DFT results

crystal  symmetry  functional  result
Cs2F6NaRu  Fm-3m  DFT (r2SCAN)  highest spin moment in any atom-centred sphere 0.64 Bohr magnetons
Al3FeHf  Pnma  DFT (r2SCAN)  highest spin moment in any atom-centred sphere 1.73 Bohr magnetons; energy by which the best altermagnetic configuration is favored over the best non-altermagnetic one -53 meV per magnetic atom
Ti4NiAl11  P4mm  DFT (r2SCAN)  highest spin moment in any atom-centred sphere 0.57 Bohr magnetons
Br6PuTl2  P-31m  r2SCAN+rVV10  highest spin moment in any atom-centred sphere 4.05 Bohr magnetons
Al2C2Cr3Ta  P3m1  DFT (r2SCAN)  highest spin moment in any atom-centred sphere 1.53 Bohr magnetons
MnTaTe2  Cmce  r2SCAN+rVV10  highest spin moment in any atom-centred sphere 3.29 Bohr magnetons; energy by which the best altermagnetic configuration is favored over the best non-altermagnetic one -258 meV per magnetic atom
CrSi2Y  Cmcm  DFT (r2SCAN)  highest spin moment in any atom-centred sphere 2.88 Bohr magnetons
FeMgPd2  P4/mmm  DFT (r2SCAN)  highest spin moment in any atom-centred sphere 3.40 Bohr magnetons